Simulation summary

With TPSS, we obtain for the (100) surface of monoclinic CuLi₅O₄ (C2/m) (8.9 Å film) an E_vac − E_VBM of 5.44 eV. With HSE06+D3, we obtain for a 2D sheet of orthorhombic Mo₂S₃Se (Pmc2₁) (2 layers) (remark: doubtful) an E_vac − E_VBM of 6.24 eV. Calculations on the (010) surface of monoclinic Ga₆P₂As₃Sb (Cm) (12.0 Å film) with r²SCAN yield an E_vac − E_VBM of 5.17 eV. Calculations on a 2D sheet of monoclinic ZrHf₄Se₈Te₂ (Cm) (1 layer) with HSE06+D3(BJ) (remark: doubtful: this k-mesh is coarse for a metal) yield an E_vac − E_VBM of 5.35 eV. Calculations on the (100) surface of tetragonal K₃OBr (P4/mbm) (18.2 Å film) with HISS yield an E_vac − E_VBM of 2.58 eV. With LDA, we obtain for a 2D sheet of rhombohedral Ca₂SCl₂ (R3̄m) (3 layers) an E_vac − E_VBM of 7.38 eV. Calculations on the (110) surface of K2Li2SnTe4 (Fmm2) (13.0 Å film) with LDA yield an E_vac − E_VBM of 5.47 eV. Calculations on the (11-20) surface of CsIF6 (R-3) (8.1 Å film) with PBEsol yield an E_vac − E_VBM of 7.63 eV. Calculations on the (100) surface of In2Ga2BAs5 (I-4m2) (7.9 Å film) with HSE06 yield an E_vac − E_VBM of 4.87 eV. With r²SCAN, we obtain for the (010) surface of monoclinic HgNa₂F₄ (C2/m) (8.5 Å film) an E_vac − E_VBM of 6.39 eV. Calculations on a 2D sheet of trigonal Zr₃SSe₅ (P31m) (1 layer) with HSE06+D3 yield an E_vac − E_VBM of 6.31 eV. Calculations on the (100) surface of tetragonal AlCd₂AgSe₄ (I4̄2m) (9.0 Å film) with r²SCAN yield an E_vac − E_VBM of 6.09 eV. With r²SCAN, we obtain for the (110) surface of CaY2Se4 (Imma) (5.8 Å film) an E_vac − E_VBM of 5.61 eV. Calculations on a 2D sheet of 6H-PbI₂ (2 layers) with rev-vdW-DF2 yield an E_vac − E_VBM of 6.44 eV. As measured, ZnTe (F-43m) has an ionisation energy of 5.79 eV. With HSEsol, we obtain for the (010) surface of orthorhombic ZnTe (Pmmn) (6.6 Å film) an E_vac − E_VBM of 5.83 eV. Calculations on a 2D sheet of monoclinic PtSn₂S₅Se (Cm) (2 layers) with revTPSS (remark: doubtful) yield an E_vac − E_VBM of 6.10 eV. Calculations on the (11-20) surface of CdAlSbS (R3m) (4.3 Å film) with r²SCAN yield an E_vac − E_VBM of 5.75 eV. Calculations on the (100) surface of Cd2SnGeAs4 (I-4) (15.1 Å film) with rev-vdW-DF2 yield an E_vac − E_VBM of 4.66 eV. With HISS, we obtain for the (110) surface of tetragonal CaSr₃S₄ (P4/mmm) (14.7 Å film) an E_vac − E_VBM of 5.54 eV. Calculations on the (100) surface of tetragonal TiZrO₄ (P4̄2₁m) (7.1 Å film) with LDA yield an E_vac − E_VBM of 7.79 eV. Calculations on the (010) surface of monoclinic Na₂HOBr (P2₁/m) (7.4 Å film) with r2SCAN+D4 yield an E_vac − E_VBM of 5.99 eV. Calculations on the (010) surface of monoclinic ZnCd₄SeTe₄ (Cm) (8.9 Å film) with HSE06 yield an E_vac − E_VBM of 5.87 eV. Calculations on the (112̄0) surface of rhombohedral Pb₃MgS₄ (R3̄m) (8.1 Å film) with r²SCAN yield an E_vac − E_VBM of 5.01 eV. Calculations on the (010) surface of orthorhombic PdK₂S₂ (Cmc2₁) (17.2 Å film) with AM05 yield an E_vac − E_VBM of 2.84 eV. With sX-LDA, we obtain for the (112̄0) surface of trigonal Na₂KCsTe₂ (P3̄m1) (10.7 Å film) an E_vac − E_VBM of 4.33 eV. Calculations on a 2D sheet of BiSb₃SeTe₅ with LDA (remark: doubtful) yield an E_vac − E_VBM of 5.24 eV. Calculations on the (110) surface of Tl5BiTe4 (C2/m) (8.8 Å film) with HISS yield an E_vac − E_VBM of 4.93 eV. With r²SCAN, we obtain for the (100) surface of BeHgZnS3 (Imm2) (5.6 Å film) an E_vac − E_VBM of 5.79 eV. With HSE03, we obtain for the (110) surface of monoclinic Nb₂Sr₂O₇ (C2/m) (11.2 Å film) an E_vac − E_VBM of 7.01 eV. Calculations on the (010) surface of orthorhombic AlInS₂ (Ima2) (13.5 Å film) with PBEsol yield an E_vac − E_VBM of 5.03 eV. Calculations on the (101̄1) surface of trigonal Ca₂BaP₂ (P3̄m1) (3.6 Å film) with vdW-DF2 yield an E_vac − E_VBM of 3.51 eV. Calculations on the (010) surface of monoclinic Al₂Ga₃PAs₄ (Cm) (8.0 Å film) with r2SCAN+D3(BJ)-ATM yield an E_vac − E_VBM of 5.46 eV.